At the r2SCAN+rVV10 level, SnCu2Th2 (Cmmm, No. 65) shows a volume per atom of 22.6 Å3/atom.